Computed values

Compound & Space group & System & Method & Remark & Lowest Γ-point phonon frequency excluding acoustic modes (imaginary reported as negative) [cm-1] \\
\hline
trigonal InGaSb2 & #156 & - & DFT (LDA) & - & 32.07 \\
orthorhombic Ga (elemental gallium) & #64 & -1.6% uniaxial strain along [010] & DFT-PBEsol & - & 72.63 \\
trigonal MnCoNi & #156 & - & MACE-MPA-0 (machine-learned potential) & - & 85.59 \\
tetragonal NbGe2 (niobium digermanide) & #139 & started as MoSi2 type & PET-OMAD-S (machine-learned potential) & - & 160.0 \\
PdPtSe2S2 & - & sheet & PET-OMAD-S+D3(BJ) (machine-learned potential) & - & 94.81 \\
wurtzite InP & P63mc & - & PET-OMat-S (machine-learned potential) & - & 52.35 \\
Mg8S3Se3Te2 & P3m1 & - & DFT (LDA) & - & 20.73 \\
C54 titanium disilicide & - & - & PET-MAD-S 1.6 (machine-learned potential) & - & 201.5 \\
tetragonal Sr2CaTi2O7 & #107 & - & rigid-ion Morse (force field) & - & 93.12 \\
cubic MgLiSn & #216 & - & PBE+D3(BJ) & doubtful & 169.8 \\
orthorhombic Sc3InN4 & #47 & +4.5% shear strain between [100] and [010] & DFT-PBE & - & 118.4 \\
beta-carborundum & - & -0.5% biaxial strain in the (111) plane & Tersoff (force field) & - & 993.6 \\
Eu2STe & R-3m & - & PET-OMat-S (machine-learned potential) & - & 76.18 \\
monoclinic Cd3Zn3S5Se & #8 & - & Stillinger-Weber (force field) & - & 75.38 \\
CdI2-type iridium ditelluride & - & - & rev-vdW-DF2 & - & 116.8 \\
trigonal Ge3C & #156 & - & DFT-r2SCAN & - & 74.21 \\